LDA run on monoclinic WNbGe₂Si₂ (space group C2/m), under biaxial strain of -1.6% in the (001) plane finished: density of states within about 0.2 eV of the Fermi level = 0.272 states/eV per atom, energy relative to the unstrained cell = 9.650 meV/atom, mean in-plane stress, positive in tension = -6.849 GPa